DFT results

According to r2SCAN+rVV10, hexagonal Ge₃Sb₂O₉ in P6₃/m has a per cent change in a-axis length for a unit-cell volume change of 1 per cent of 0.26 and a Δc/c (%) per 1% ΔV/V of 0.48. According to r2SCAN+rVV10, trigonal Ge₃TeSe₂ in P3m1 has a per cent change in a-axis length for a unit-cell volume change of 1 per cent of 0.13 and a Δc/c (%) per 1% ΔV/V of 0.75.